Within r2SCAN on r2SCAN+rVV10 geometries, the reaction Si-O + NH3 → Si-NH2 + H-O of one molecule with one Si-O bond in amorphous SiO2 of ordinary density, built by bond switching (at one 1.61 Å bond picked as typical, with the attacked Si bonded to 4 O, and the leaving O to 2 Si at an angle of 132° to the bond) (remark: not checked against measurements; the glass is a bond-switching model) is found to have a ΔE(free molecule + empty glass → pre-reaction complex) of -0.03 eV.

A complex of N replacing O and Al replacing Zn in indium gallium zinc oxide (InGaZnO4) (P2/m, #10) (Ga and Zn ordered in rows, charge +1, spin 1/2, on the O site with 2 Ga and 2 Zn at a mean 2.03 Å, about Cs symmetry, nucleus: Al with 4 O at 1.79 to 2.22 Å and 1 N at 1.91 Å, part of the defect, 1.91 Å from the atom with the most spin) was studied in DD-PBE0 on HSE06 geometries (remark: the isotropic part lacks core polarization), where its ²⁷Al Fermi contact coupling A_iso equals -32.9 MHz and its axial hyperfine coupling constant b of ²⁷Al with A∥ = a + 2b equals 0.90 MHz.

Within r2SCAN+rVV10//rev-vdW-DF2, the reaction HCOO* → HCO* + O* on Ru(0001) (remark: not checked against measurements) is found to have a reaction energy at infinite separation of the adsorbed species of -0.22 eV.

Within PBEsol (partly with r2SCAN force constants) + T-matrix and Boltzmann transport, P replacing O in monoclinic hafnium dioxide (P2_1/c, #14) (mean over crystal directions, net defect charge +5, phosphorus displaced on relaxation to a quasi-interstitial position by the empty threefold oxygen site, scattering by free electrons and holes omitted) (remark: the same calculation in r2SCAN missed its lab check on dopants that give free carriers; the defect's scattering is probably a little low; the host's anharmonic force constants fit less well than usual) is found to have a phononic thermal conductivity at 300 K with 1 × 10¹⁷ defects per cubic centimeter of 13.1 W/(m K), a lattice thermal conductivity (LTC) with 1 × 10^18 defects/cm^3 at T = 300 K of 13.0 W/(m K), a lattice thermal conductivity κl (300 K, 1e19 defects/cm³) of 12.3 W/(m K), a lattice thermal conductivity (LTC) with 1 × 10^20 defects/cm^3 at T = 300 K of 8.68 W/(m K) and a phononic thermal conductivity at 300 K with 1 × 10²¹ defects per cubic centimetre of 3.96 W/(m K).

Within r2SCAN+rVV10//rev-vdW-DF2, the reaction CH3CCCCH2* → CH3CCCCH* + H* on Mo(110) (remark: not checked against measurements) is found to have a reaction energy at infinite separation of the adsorbed species of -0.86 eV.

A complex of a vacancy and a substitutional Sn atom in diamond cubic elemental silicon (Fd-3m, #227) (most stable geometry for each charge state) was studied in HSE06 hybrid DFT, where its variation in defect formation energy with Fermi level at the top of the valence band, charge state +1, isotropic volume change of -1.5% equals -100 meV, its variation in defect formation energy with Fermi level at the top of the valence band, charge state +1, isotropic volume change of +1.5% equals 85 meV, its E_f(ε) − E_f(0) for charge state q = +1 with EF at the VBM, biaxial strain ε = -2% in the (001) plane, most favorable orientation equals -184 meV, its E_f(ε) − E_f(0) for charge state q = +1 with EF at the VBM, biaxial strain ε = +2% in the (001) plane, most favorable orientation equals 231 meV, its change in defect formation energy at -1% strain under uniaxial stress along [110] for charge state +1, most favorable orientation, Fermi level at the VBM equals -33 meV and its change in defect formation energy at +1% strain under uniaxial stress along [110] for charge state +1, most favorable orientation, Fermi level at the VBM equals -12 meV.